First-principles data

a CrGeO4(110) slab (I41md) (4.4 Å thick) was studied in HSEsol, where its magnetic moment equals 0.33 μB per atom. a Sc4PtIn3(110) slab (P4/mmm) (11.4 Å thick) was studied in AM05 (remark: doubtful: it includes the strain energy of another functional's geometry), where its surface energy equals 1.19 J/m². Bi incorporated on the Sb sublattice (Bi_Sb) in Y4SiSb2 (I-42d) (1 out of 8) was studied in HSE06, where its density of states within about 0.4 eV of the Fermi level equals 0.702 states/eV per atom. Mn incorporated on the Mo sublattice (Mn_Mo) (next to 4 Mo and 4 Nb) in Nb2WMo4 (R3m) (1 out of 16) was studied in r2SCAN, where its density of states within about 0.4 eV of the Fermi level equals 0.496 states/eV per atom.